DFT results

| Compound | Space group | Case | Functional | Result |
|---|---|---|---|---|
| InGaSe3 | P61 | - | DFT-HSE06 | theoretical band gap 2.3 eV |
| Al₂GeN₄Zn | #121 | - | DFT-HSE06 | theoretical Eg (direct) 4.25 eV |
| Pt₆ScZr | #194 | - | DFT-r2SCAN | bulk modulus B 227 GPa |
| Gd5S7 | C2/m | - | r2SCAN+rVV10 | formation energy from the elements -2.4 eV per atom |
| elpasolite AgCl₆Cs₂In | - | - | DD-r2SCANH with spin-orbit coupling | theoretical band gap 3.9 eV |
| Ba3AlP3 | Cmce | - | perturbation theory (r2SCAN) | electronic dielectric constant supplied to AMSET 7.7 |
| Sc3O2N | Immm | (010) surface | DFT-r2SCAN | surface energy γ 1.3 J m-2 |
| AlHfTi | #194 | (0001)-oriented surface | DFT-r2SCAN | surface energy γ 2.1 J m-2 |